rev-vdW-DF2 predicts that B2(ads) on Ru(0001) has a shortest bond from adsorbate B to surface Ru of 2.02 Å and a B-B bond length within the adsorbate of 1.67 Å.